Calculated properties

According to r²SCAN+rVV10 on rescaled rev-vdW-DF2 geometries, one Zn atom replacing one Si atom 4.4 Å under the Si-terminated (112) face of MoSi$_2$ in its tetragonal form (remark: the same calculation in rev-vdW-DF2 missed its lab check on pure metals) has an energy to replace one silicon atom with zinc using the elemental solids as reservoirs of 1.18 eV.
According to RPBE on rescaled rev-vdW-DF2 geometries, Al in place of one Ru atom 4.6 Å below the Ru(10-10) surface (remark: the same calculation in rev-vdW-DF2 missed its lab check on pure metals) has an energy to replace one ruthenium atom with aluminum using the elemental solids as reservoirs of -0.66 eV.
At the BEEF-vdW on rescaled rev-vdW-DF2 geometries level, Ru in place of one N atom 4.8 Å below the N-terminated ε-TaN(10-11) surface (ruthenium relaxes away from the ideal site) (remark: the same calculation in rev-vdW-DF2 missed its lab check on pure metals) shows a substitution energy (Ru taken from solid Ru, N returned to gaseous NH3 minus 3/2 H2) of 6.56 eV.
According to RPBE on rescaled rev-vdW-DF2 geometries, Ga in place of one Ti atom 1.3 Å below the Al-terminated γ-TiAl(110) surface (indices of the four-atom cell) (remark: the same calculation in rev-vdW-DF2 missed its lab check on pure metals) has a formation energy of substitutional Ga at the Ti site relative to GaH$_3$(g) − 3/2 H$_2$(g) and Ti(s) of -1.28 eV and a ΔE$_{seg}$ (this site minus the equivalent site at 4.2 Å depth) of -0.19 eV.